{"formula": "Pbcn Hf0.5Zr0.5O2 (001) slab in vacuum (6 cation layers)", "case": "indexed with a = 5.0 Å, b = 5.7 Å, c = 5.2 Å, alternating Hf/Zr layers, no adsorbates", "xc": "r2SCAN+rVV10", "remark": "not checked against measurements", "average Bader charge per cation in cation layer 1 from each surface, both sides averaged [e]": 2.60, "average Bader charge per cation in cation layer 2 from each surface, both sides averaged [e]": 2.67, "average Bader charge per cation in cation layer 3 from each surface, both sides averaged [e]": 2.68}
{"formula": "a free-standing (100) film of 6 cation layers cut from monoclinic (P21/c) ZrO2", "case": "with 2 × (O added as a peroxide) on each face per 28 Å² cell", "xc": "r2SCAN+rVV10", "remark": "not checked against measurements", "average Bader charge per cation in cation layer 1 from each surface, both sides averaged [e]": 2.60, "average Bader charge per cation in cation layer 2 from each surface, both sides averaged [e]": 2.67, "average Bader charge per cation in cation layer 3 from each surface, both sides averaged [e]": 2.67}
{"formula": "freestanding HfO2 membrane with (111) faces and 5 cation layers, derived from the monoclinic P21/c polymorph", "case": "surface peroxide formed by adding 1 O to each face of the 49 Å² cell", "xc": "r2SCAN+rVV10", "remark": "not checked against measurements", "average Bader charge per cation in cation layer 1 from each surface, both sides averaged [e]": 2.63, "average Bader charge per cation in cation layer 2 from each surface, both sides averaged [e]": 2.65, "average Bader charge per cation in cation layer 3 from each surface, both sides averaged [e]": 2.65}